First-principles data

Within SOGGA11, a Ti atom occupying a Ba lattice site (Ti_{Ba}) in SrSi2-type BaSi₂ (site fraction 1/8) (remark: doubtful: it includes the strain energy of another functional's geometry) is found to have a substitution energy E_sub of 2.3 eV.
the monoclinic Al₂GaMg₂(0 0 1) surface (P2/m) (thickness t = 13.8 Å) was studied in GGA-PBEsol, where its surface energy γ equals 1.1 J/m2.
Within TASK, monoclinic SrP₃ (C2/m) is found to have a calculated maximum bandgap in the neighbourhood of the Fermi energy of 0.935 eV and a calculated energy gap between occupied and unoccupied states of 0.935 eV.
Within HSE06 hybrid DFT, a neutral Hf vacancy defect (Vac_{Hf}) in monoclinic HfTlS₂F (P2₁/m) (supercell of 30 atoms) is found to have a calculated maximum bandgap in the neighbourhood of the Fermi energy of 1.739 eV and a calculated energy gap between occupied and unoccupied states of 1.739 eV.